Within DFT (PBEsol), a (11-20) slab of potassium mercury antimonide (KHgSb) in P6_3/mmc (7.2 Å thick) is found to have an EA of 3.64 eV.

Within DFT (PBEsol), a (0001) slab of CoNi2 intermetallic in P-3m1 (18.0 Å thick) is found to have a work function Φ of 5.03 eV.

The (11-20) surface of InAlO3 in R3c (7.7 Å film) was studied in DFT (PBEsol), where its ionisation energy equals 6.64 eV.

Within WC, a (10-10) film of MnSb (about 10 Å thick) is found to have a total magnetic moment per atom of 1.58 μB per atom.

Within HSE06 hybrid DFT, the (11-20) surface of Ge3Si in P3m1 (6.0 Å film, hydrogen-capped) is found to have a calculated band gap of 2.62 eV.

Within r2SCAN meta-GGA, Si6CSnGe4 in Cm is found to have a density of states within about 0.4 eV of the Fermi energy of 0.102 states/eV per atom.

A neutral Al-on-Cu antisite in AlCu in R-3m (32-atom cell, Al-rich) was studied in DFT (PBEsol), where its E_form equals 0.09 eV.

Within r2SCAN meta-GGA, Ga substituting for Si (site 4 of 6) in IrPdSi2 in Pmm2 (16.7% Ga) is found to have a unit cell dimension a of 2.966 Å, a unit-cell edge length b of 3.645 Å, a length of lattice vector c of 15.49 Å, a ⟨d⟩ from the doped site to its 12 NNs of 2.740 Å and a change in average atomic volume of 0.881 %.

Within PBE+D3(BJ), a two-dimensional crystal of Sn3S2Se4 in Cm (thickness of 2 layers) is found to have a mean nearest-neighbour distance of 2.651 Å, a vertical distance between the top and bottom atoms of 9.209 Å and an avg. interlayer spacing of 5.971 Å.

Within PET-OMat-S (machine-learned potential), Fe5PtNi4 in P4/mmm (remark: without LO-TO splitting) is found to have an ω_max(Γ) of 273 cm⁻¹.

A (110) slab of LiAg2Cd intermetallic in Fm-3m (4.6 Å thick) was studied in DFT (PBE), where its surface formation energy equals 0.64 J/m².

Within SCAN, the ordered Sc0.5Al0.5N(11-20) surface in R-3m (6.1 Å thick) (remark: doubtful: it includes the strain energy of another functional's geometry) is found to have a surface formation energy of 2.63 J/m².

Within optB88-vdW, a (100) slab of chromium tantalum oxide (CrTaO4) in Cmmm (13.0 Å thick) is found to have a largest local magnetic moment (spin contribution) of 2.846 Bohr magnetons.

Within DFT-LDA, substitutional Pb on the Ta site (site 1 of 2) in hafnium tantalum niobium carbide (Hf2Ta3NbC6) in P2/m (substitution level 1/6) (remark: doubtful: it includes the strain energy of another functional's geometry) is found to have a substitutional energy of 7.92 eV.

Within DFT (PBEsol), ordered Mg0.5Zn0.5O in P3m1 is found to have a compression modulus of 131 GPa.

A two-dimensional crystal of 3R-WS2 in R3m (thickness of 2 layers) was studied in DFT-LDA, where its cleavage energy Ecl equals 0.19 J/m².